1. hydroxylated m-HfO2(-111) with 2.3 terminal OH, 2.3 bridging OH and 2.3 H2O per nm², O atom (bonded to 2 H, and to Hf of the surface; donating an H bond to O) of intact adsorbed H2O, coverage 0.76 per nm²: r2SCAN on r2SCAN+rVV10 geometries net Bader charge of the oxygen atom in the ground state -1.34 e, final-state Bader charge of O, including the core-hole charge -0.85 e, Bader electrons gained by the adsorbate upon core-hole creation (overestimates the charge transfer) 0.24
2. hydroxylated anatase TiO2(001) surface (4.7 terminal OH/nm²), O atom (in C6H18N3O3Ti; bonded to 2 O) of the adsorbed product of the step O-Ti(NMe2)3* + O3 → O-Ti(NMe2)2(NMeCH2-OOOH)* (earlier: Ti(NMe2)4 binds at O-H and loses NMe2 as HNMe2), coverage 0.78 per nm²: r2SCAN on r2SCAN+rVV10 geometries (remark: the real surface's full reconstruction is left out; the product may have lower forms) net Bader charge of the oxygen atom in the ground state -0.04 e
3. bare (-111) surface of monoclinic ZrO2, surface O atom (bonded to H and 2 Zr; 0.1 Å above the adsorbate-free surface's top heavy atom) beside reacted EtCOOH (split into C3H5O2 (on Zr) and H (on O)), coverage 0.75 per nm²: r2SCAN on r2SCAN+rVV10 geometries (remark: other products may be lower) net Bader charge of the oxygen atom in the ground state -1.32 e, final-state Bader charge of O, including the core-hole charge -0.80 e
4. HfZrO4 [Pc], C on O's site next to La on Zr's site, polar orthorhombic phase, Hf and Zr in alternate (001) planes, charge +1, on the O site with 2 Hf at 2.13 to 2.25 Å and 2 Zr at 2.13 to 2.26 Å, atom: O with 1 C at 1.52 Å, 2 Hf at 2.16 to 2.33 Å and 2 Zr at 2.32 to 2.80 Å, 1.5 Å from the defect: r2SCAN net Bader charge on O in the ground state -1.20 e, shift in the QTAIM atomic charge of O from its value in the defect-free crystal 0.14 e
5. bare (0001)-oriented cobalt surface, O atom (in CO; bonded to C; one of 2 alike) of the adsorbed product of the step W(CO)5* → W(CO)4* + CO* (earlier: W(CO)6 dissociates at its bond to CO), coverage 1.19 per nm²: r2SCAN on r2SCAN+rVV10 geometries (remark: the product may have lower forms) net Bader charge of the oxygen atom in the ground state -1.08 e, final-state Bader charge of O, including the core-hole charge -0.72 e, Bader electrons gained by the adsorbate upon core-hole creation (overestimates the charge transfer) 0.97, max–min spread in initial-state O 1s chemical shifts among like atoms 0.15 eV
6. O(2×2)/Ru(0001) surface with hcp-site O at 1/4 ML coverage, surface O atom (bonded to 3 Ru, and to Al of the adsorbate; 0.1 Å above the adsorbate-free surface's top heavy atom) beside intact adsorbed AlMeCl2, coverage 0.99 per nm²: r2SCAN on r2SCAN+rVV10 geometries net Bader charge of the oxygen atom in the ground state -1.25 e, final-state Bader charge of O, including the core-hole charge -0.84 e
7. monoclinic Ga2O3, Zn–Si complex (Zn_Ga–Si_Ga), charge 0, on the Ga site with 4 O at 1.84 to 1.87 Å: r2SCAN Bader charge on a single O atom at 3.0 Å from the defect centre, the higher of 2 distinct values there -1.30 e, Bader effective charge of an individual O atom at a distance of 3.3 Å from the defect center -1.29 e, Bader effective charge of an individual O atom at a distance of 3.6 Å from the defect center -1.30 e, Bader effective charge of an individual Ga atom at a distance of 3.6 Å from the defect center 1.99 e, Bader effective charge of an individual Ga atom at a distance of 4.2 Å from the defect center 2.00 e, average partial charge from Bader analysis of 2 gallium atoms 4.5 Å away from the defect center 1.92 e
8. hydroxyl-terminated alpha-Al2O3(0001) with 5.1 terminal and 5.1 bridging OH groups per square nanometer, surface O atom (bonded to H, and to Si of the adsorbate; accepting an H bond from O, donating an H bond to O; 0.3 Å above the adsorbate-free surface's top heavy atom) beside reacted SiH2Cl2 (split into ClH3OSi (with OH from the slab, with no bond to the surface) and Cl (on Al)), coverage 0.73 per nm²: r2SCAN on r2SCAN+rVV10 geometries (remark: other products may be lower) net Bader charge of the oxygen atom in the ground state -1.52 e, final-state Bader charge of O, including the core-hole charge -0.89 e
9. quartz (SiO2) [#154], Li–Hf complex (Li_i–Hf_Si), charge +1: r2SCAN average partial charge from Bader analysis of 2 oxygen atoms 1.4 Å away from the defect center -1.47 e, average partial charge from Bader analysis of 2 silicon atoms 2.8 Å away from the defect center 3.22 e, average partial charge from Bader analysis of 2 oxygen atoms 2.9 Å away from the defect center -1.42 e, average partial charge from Bader analysis of 2 oxygen atoms 3.2 Å away from the defect center -1.63 e, average partial charge from Bader analysis of 2 oxygen atoms 3.6 Å away from the defect center -1.62 e, Bader effective charge of an individual Si atom at a distance of 3.8 Å from the defect center 3.22 e
10. hafnon (HfSiO4), vacancy–P complex (V_O–P_Si), charge -1: r2SCAN average partial charge from Bader analysis of 2 oxygen atoms 1.9 Å away from the defect center -1.42 e, Bader effective charge of an individual O atom at a distance of 2.2 Å from the defect center -1.21 e, Bader effective charge of an individual Hf atom at a distance of 2.8 Å from the defect center 2.67 e, Bader effective charge of an individual Si atom at a distance of 2.9 Å from the defect center 3.09 e, Bader effective charge of an individual Hf atom at a distance of 2.9 Å from the defect center 2.66 e, average partial charge from Bader analysis of 2 oxygen atoms 3.1 Å away from the defect center -1.46 e
11. amorphous Si2N2O surface with NH2, OH and NH densities of 1.7, 3.4 and 3.4 nm⁻², respectively, O atom (in HO2; bonded to H and O; accepting an H bond from O, donating an H bond to N) of the adsorbed product of the step NH2* + H2O2 → OOH* + NH3, coverage 0.85 per nm²: r2SCAN on r2SCAN+rVV10 geometries (remark: one small patch, and a learned potential made the glass; the surface is metastable, as it has a lower form; the product may have lower forms; less sure, as electrons probably drifted into a level that the hole pulls down) final-state Bader charge of O, including the core-hole charge -0.40 e, Bader electrons gained by the adsorbate upon core-hole creation (overestimates the charge transfer) 0.31
12. cubic Y2O3 [#206], vacancy–N complex (V_Y–N_O), charge +2, on the Y site with 6 O at 2.25 to 2.33 Å: r2SCAN Bader effective charge of an individual O atom at a distance of 3.4 Å from the defect center -1.41 e, Bader effective charge of an individual O atom at a distance of 3.6 Å from the defect center -1.48 e, Bader effective charge of an individual Y atom at a distance of 3.7 Å from the defect center 2.19 e, Bader effective charge of an individual O atom at a distance of 3.8 Å from the defect center -1.48 e, Bader effective charge of an individual Y atom at a distance of 3.8 Å from the defect center 2.19 e, Bader effective charge of an individual O atom at a distance of 4.1 Å from the defect center -1.46 e
13. bare (111)-oriented iridium surface, O atom (in C5H7CuO2; bonded to C and Cu; one of 2 alike) of the adsorbed product of the step Cu(acac)2 → Cu(acac)* + acac*, coverage 0.98 per nm²: r2SCAN on r2SCAN+rVV10 geometries (remark: the product may have lower forms) net Bader charge of the oxygen atom in the ground state -1.17 e, final-state Bader charge of O, including the core-hole charge -0.73 e, Bader electrons gained by the adsorbate upon core-hole creation (overestimates the charge transfer) 0.73
14. hexagonal BN, O–Al complex (O_N–Al_B), at the measured lattice, charge +1, atom: O with 2 B at 1.45 Å and 1 Al at 1.79 Å, part of the defect: r2SCAN net Bader charge on O in the ground state -1.65 e
15. hydroxylated hexagonal La2O3(0001) (10.0 OH/nm²), surface O atom (bonded to 3 La; 1.0 Å below the adsorbate-free surface's top heavy atom) beside the adsorbed product of the step O-H* + ZnEt2 → O-ZnEt* + C2H6, coverage 0.83 per nm²: r2SCAN on r2SCAN+rVV10 geometries (remark: one of several forms of this termination; the surface is metastable, as it has a lower form; the product may have lower forms; a little less sure, as it converged slowly) final-state Bader charge of O, including the core-hole charge -0.82 e
16. clean Cu2O(111) surface, surface O atom (bonded to 3 Cu, and to Si of the adsorbate; 0.2 Å above the adsorbate-free surface's top heavy atom) beside reacted Si2Cl6 (split into Cl4Si2 (on Cu and O) and 2 × Cl (on Cu)), coverage 0.81 per nm²: r2SCAN on r2SCAN+rVV10 geometries (remark: another termination may be more stable; the surface is metastable, as it has a lower form; other products may be lower) net Bader charge of the oxygen atom in the ground state -1.42 e, final-state Bader charge of O, including the core-hole charge -0.89 e